cubic BN, (110) plane strained biaxially by +1% by mBJ → hole eff. mass (directional harmonic avg.) 0.557 m_e
AlInPAs (space group Pmm2), (001) in-plane biaxial strain of -1.5%, no out-of-plane cell relaxation by PBEsol+D3(BJ) → hole eff. mass (directional harmonic avg.) 0.188 m_e